Calculated properties

ωB97M-V/SMD//B3LYP-D4 with no outer waters predicts that aqueous [Sb(C6H4O7)(H2O)2]⁻ (roughly square pyramidal, singlet, ligand bound by 1 alcohol O and 2 carboxyl O; ligand, in any protonation state: citrate) has an IAO charge on Sb of 1.66 e, an IAO charge on the citrate ligand of -2.83 e, an IAO group charge averaged over the water ligands of 0.09 e and a net atomic charge of the most positive H from IAO population analysis of 0.430 e.